We ran PBEsol ΔSCF on r2SCAN+rVV10 geometries on an N atom (in FN; bonded to F, and to As and Ga of the surface) of reacted NF3 (split into FN (on As and Ga) and 2 × F (on Ga)) on clean GaAs(110) surface (θ = 0.74 nm⁻²) (remark: its lab check passed, but had no case like this; other products may be lower; less sure, as electrons probably drifted into a level that the hole pulls down) and found that its core-level N 1s binding energy (from the vacuum level of the adsorbate-free surface, calibrated to one measured line) is 404.10 eV.
We ran DD-PBE0 on HSE06 geometries on a defect pair of a Ga-on-Al substitution and a C-on-N substitution in w-AlN (charge +1, spin 1, about C1 symmetry, nucleus: N with 4 Al at 1.85 to 1.93 Å, 3.14 Å from the atom with the most spin) and found that its isotropic ¹⁴N hyperfine coupling a is 1.95 MHz, its axial ¹⁴N hyperfine coupling b (A∥ = a + 2b) is 1.67 MHz, its quadrupole coupling eQVzz/h of ¹⁴N is 0.44 MHz and its net spin on the atom (in its Voronoi cell) is 0.057 electrons.